First-principles data

Formula  Symmetry  Case  Functional  Remark  Result
monoclinic ordered Ba₀.₅Sr₁.₅SH₂  Cm  -  r2SCAN-L  -  enthalpy of mixing ΔH_mix from the P-3m1 end members Ba₂SH₂ and Sr₂SH₂ 10.37 meV per atom
Ta2W3C5  Amm2  neutral C vacancy (site 3 of 3), 30-atom cell, from the pure elements  r2SCAN+D3(BJ)  doubtful: it includes the strain energy of another functional's geometry  E_f 1.68 eV
cubic CuZnBi  F-43m  bismuth-site tellurium, 6.25% Te  WC  doubtful  average DOS within approximately ±0.4 eV of the Fermi level 0.332 states/eV per atom
trigonal SnP₂O₆F₂  P-3  -  DFT-LDA  without LO-TO splitting  maximum zone-center phonon frequency (no LO-TO splitting) 1079 1/cm
trigonal ZrPtSe₂Te₂  P-3m1  -  r2SCAN+rVV10  -  average DOS within approximately ±0.4 eV of the Fermi level 0.288 states/eV per atom
Ta5Nb2Co6  R-3m  (10-11) surface, 12.6 Å film  HSE03  -  calculated energy gap 0.00 eV
monoclinic ordered HfS₀.₅Te₁.₅  C2/m  -  r2SCAN+D3(BJ)  -  average volume per atom 30.3 Å³/atom
orthorhombic Ca₂GeP₂  Cmc2₁  -  MACE-MPA-0 (machine-learned potential)  -  ΔEf -0.82 eV atom⁻¹
Zr4CN3  P-1  P substituting for C, 1 in 4  r2SCAN+rVV10  -  average DOS within approximately ±0.4 eV of the Fermi level 0.299 states/eV per atom
PbSn2CdTe4  Pmmm  -  r2SCAN meta-GGA  -  average volume per atom 31.8 Å³/atom
ZrTiSb2  P21  (100) surface, 11.0 Å film  r2SCAN meta-GGA  -  surface energy γ 1.11 J/m^2
tetragonal Ba₂Pt₄NiGe₃  P-4m2  neutral germanium vacancy (4-fold site), 30-atom cell  DFT (PBEsol)  -  average DOS within approximately ±0.4 eV of the Fermi level 0.708 states/eV per atom
Zr6NbC7  R-3m  neutral Zr vacancy (site 2 of 3), 42-atom cell, from the pure elements  DFT (PBEsol)  doubtful: the cell's symmetry or starting geometry may have kept it from a lower structure  E_f 8.48 eV
orthorhombic TiNi₂  Fmmm  -  DFT (PBEsol)  -  average DOS within approximately ±0.4 eV of the Fermi level 0.922 states/eV per atom
orthorhombic Ru₃Ga₂Al(010)  Cmmm  12.7 Å film  DFT-LDA  -  vacuum work function 4.98 eV
monoclinic MgInAlO₄  Cm  aluminum-site cadmium (4-fold site), 1 in 4  DD-RSH-CAM  -  calculated largest eigenvalue gap in the neighborhood of the Fermi level 3.384 eV; M_tot per cell 1 μB; highest spin moment of any atom 0.541 μB